Simulation summary

## Hg4CdAs2I4 [No. 4]
r2SCAN+rVV10 results
frequency of the lowest-lying optic mode at the zone centre: 13 cm^-1
max. Gamma-point phonon frequency (incl. LO/TO splitting): 263 cm^-1